Computed values

- ZnO in the P63mc structure containing 5.9×10²⁰ bismuth impurities per cubic centimeter on 1.39% of the zinc lattice positions, periodic array of neutral dopants, at the undoped r2SCAN lattice, no spin-orbit coupling: TASK on r²SCAN geometries (remark: not checked against measurements; one dopant per cell can't show mixed charge states) free electrons per dopant 1
- cubic SrTiO₃ (Pm-3m) with H at 2.08% of the O positions and a dopant density of 1.0 × 10²¹ /cm³, periodic array of neutral dopants, at the undoped r2SCAN lattice, no spin-orbit coupling: LAK on r²SCAN geometries (remark: not checked against measurements) free electrons per dopant 1
- cerium-doped β-Ga₂O₃ (C2/m) at a doping level of 6.3×10²⁰ cm⁻³ (1.67% of the gallium sites), periodic array of neutral dopants, site beside 6 O, at the undoped r2SCAN lattice, no spin-orbit coupling: LAK on r²SCAN geometries (remark: not checked against measurements; one dopant per cell can't show mixed charge states; dopant states pin the Fermi level, so the carrier count is an estimate) free electrons per dopant 0.24
- bismuth-doped Si₃Ge (P-4m2) containing 3.8×10²⁰ cm⁻³ of substitutional Bi_Ge (3.12% of that sublattice), ordered alloy, periodic array of neutral dopants, at the undoped r2SCAN lattice, no spin-orbit coupling: HSE06 on r²SCAN geometries (remark: not checked against measurements) free electrons per dopant 1, calculated Eg (undoped host) 0.905 eV